First-principles data

crystal	space group	functional	remark	enthalpy of formation [eV per atom]
Rh3Ni4	C2/m, #12	PET-OMat-S (machine-learned potential)	-	0.03
Mg2Al2ZnS6	C2/m, #12	BEEF-vdW	-	-1.14
VRu2TiN4	P3m1, #156	PBEsol	-	-0.45
AgNbWO6	P-421m, #113	LDA	doubtful: it includes the strain energy of another functional's geometry	-2.29